First-principles data

GGA-PBEsol run on Hf₄Si₄TaW₃ (I4̄2m, no. 121), -0.75% isotropic strain within the (001) plane finished: strain along the (001) plane normal = 0.404 %
r²SCAN run on Mg₃O₄Zn (P4/nmm, no. 129), -1.5% isotropic strain within the (001) plane finished: strain along the (001) plane normal = 1.165 %
r²SCAN run on Ir₂PtTi₃ (P4/mmm, no. 123), +2.4% isotropic strain within the (001) plane finished: strain along the (001) plane normal = -2.900 %
HSE run on beta-cristobalite O₂Si (I4̄2d, no. 122), +1.6% isotropic strain within the (001) plane finished: strain along the (001) plane normal = -0.658 %
r²SCAN run on CuHfSi₂ (P4/nmm, no. 129), +2.4% isotropic strain within the (001) plane finished: strain along the (001) plane normal = -2.345 %
r²SCAN run on B3As2Sb (I-4m2), -1% biaxial strain in the (001) plane finished: strain along the (001) plane normal = 0.502 %
r²SCAN run on Be2STe (I-42d), +2.4% biaxial strain in the (001) plane finished: strain along the (001) plane normal = -1.904 %
GGA-PBEsol run on ScSnTe (P4/nmm), +0.5% biaxial strain in the (001) plane finished: strain along the (001) plane normal = -0.320 %
r²SCAN run on ThSi2-type Si₂Y, +1% isotropic strain within the (001) plane finished: strain along the (001) plane normal = -1.469 %
HSE run on Ba2HfSe4 (I4/mmm), +1% biaxial strain in the (001) plane finished: strain along the (001) plane normal = -0.559 %
r²SCAN run on Mg2La2Pd (I4/mmm), +3% biaxial strain in the (001) plane finished: strain along the (001) plane normal = -3.474 %
r²SCAN run on CuLiNaPS₄ (I4̄, no. 82), -0.8% isotropic strain within the (001) plane finished: strain along the (001) plane normal = 1.441 %
r²SCAN run on Ni2B (I4/mcm), -2% biaxial strain in the (001) plane finished: strain along the (001) plane normal = 1.917 %
r²SCAN run on Cu₄Ti₃ (I4/mmm, no. 139), -1% isotropic strain within the (001) plane finished: strain along the (001) plane normal = 1.088 %
r²SCAN run on Ca₃N₆W₂ (I4/mmm, no. 139), -3.6% isotropic strain within the (001) plane finished: strain along the (001) plane normal = 3.230 %
r2SCAN+D3(BJ) run on Nb₃Se₂Ta (P4mm, no. 99), +3% isotropic strain within the (001) plane finished: strain along the (001) plane normal = -2.033 %
r²SCAN run on CoLuOP (P4/nmm, no. 129), -1.5% isotropic strain within the (001) plane finished: strain along the (001) plane normal = 1.428 %
r²SCAN run on Cl₄Fr₂I₂Mn (I4/mmm, no. 139), -0.5% isotropic strain within the (001) plane finished: strain along the (001) plane normal = 0.181 %
r²SCAN run on As₃Cs₂Mg₄Na₂Sb (I4mm, no. 107), -2.4% isotropic strain within the (001) plane finished: strain along the (001) plane normal = 1.801 %
r²SCAN run on Ba₂HfO₆Zr (P4/mmm, no. 123), -2.4% isotropic strain within the (001) plane finished: strain along the (001) plane normal = 1.350 %
r²SCAN run on Mg₂SeTe (I4̄2d, no. 122), +1.2% isotropic strain within the (001) plane finished: strain along the (001) plane normal = -1.658 %
r²SCAN run on SZr (P4/nmm, no. 129), +2% isotropic strain within the (001) plane finished: strain along the (001) plane normal = -1.439 %
r²SCAN run on AlBP₂ (P4̄m2, no. 115), +0.5% isotropic strain within the (001) plane finished: strain along the (001) plane normal = -0.289 %
r²SCAN run on Cu₄Ni (I4/m, no. 87), +1.2% isotropic strain within the (001) plane finished: strain along the (001) plane normal = -1.730 %
HSE run on MgNiO₂ (I4₁/amd, no. 141), -1% isotropic strain within the (001) plane (remark: not the ground state) finished: strain along the (001) plane normal = 0.653 %
r²SCAN run on Li2TlAlSe4 (I-4), -1% biaxial strain in the (001) plane finished: strain along the (001) plane normal = 1.198 %
r²SCAN run on CuNi₂Sn (I4/mmm, no. 139), -2% isotropic strain within the (001) plane finished: strain along the (001) plane normal = 2.990 %
r²SCAN run on AgAl₂NiRu (I4mm, no. 107), +0.75% isotropic strain within the (001) plane finished: strain along the (001) plane normal = -0.813 %
r²SCAN run on D1a MoNi₄, +1.5% isotropic strain within the (001) plane finished: strain along the (001) plane normal = -1.916 %
r²SCAN run on Mg2YSi2 (P4/mmm), +1.6% biaxial strain in the (001) plane finished: strain along the (001) plane normal = -0.449 %
r²SCAN run on Al₄AsP₃ (P4̄m2, no. 115), +1% isotropic strain within the (001) plane finished: strain along the (001) plane normal = -0.983 %
r²SCAN run on Bi₄CdGe₂Zn (I4̄, no. 82), -3% isotropic strain within the (001) plane finished: strain along the (001) plane normal = 3.592 %